Computed values

Compound, Symmetry, Functional, Remark, Mixing enthalpy with respect to C2/m La6As2SbBi3 and C2/m La6As2SbP3 [meV atom⁻¹]
La6As2SbBi2P, C2/m, TM, doubtful: it includes the strain energy of another functional's geometry, 10.50